## PbSnTe2 (P4/mmm), ε = +1.5% along [100], all other strain components zero
DFT (PBEsol) results
⟨dNN⟩: 3.185 Å
minimum distance from Sn to its nearest neighbors: 3.185 Å
first-shell Sn bond distance (max.): 3.209 Å

## TaMoN2 (P-6), +3% uniaxial strain along [11-20], other dimensions held
DFT (PBEsol) results
⟨dNN⟩: 2.072 Å
minimum distance from Ta to its nearest neighbors: 2.143 Å
first-shell Ta bond distance (max.): 2.183 Å

## GeWO5 (I4mm), lattice parameters set to SnWO5 values
DFT (PBEsol) results
⟨dNN⟩: 1.900 Å
average Ge-site bond length (5 nearest neighbors): 1.930 Å

## zinc monoantimonide (Pbca), lattice parameters set to CdSb values
DFT-LDA results
⟨dNN⟩: 2.737 Å
average Zn-site bond length (5 nearest neighbors): 2.819 Å